Computed values

compound & space group & theory & result \\
\hline
BaPtF6 & R-3 & DFT (PBE) & average volume per atom 18.3 Å^3/atom \\
La5Ge3 & P63/mcm & r2SCAN+D3(BJ) & electronic DOS in a window of about ±0.4 eV centered on the Fermi energy 0.873 states/eV per atom \\